DFT results

Calculations on Cu at the Σ9 (114)[1-10] symmetric tilt boundary in face-centred cubic Ir (substitutional (Ir replaced), solute loading 3.19 atoms per nm²) with DFT (r2SCAN) (remark: a lower structure may exist) yield a shortest Cu–Ir interatomic distance of 2.52 angstrom, a nearest-neighbor Cu-Cu distance (shortest) of 2.72 angstrom, a Bader charge q_B of the Cu impurity of 0.32 e and an additional expansion perpendicular to the boundary plane vs. the clean boundary of -0.09 angstrom.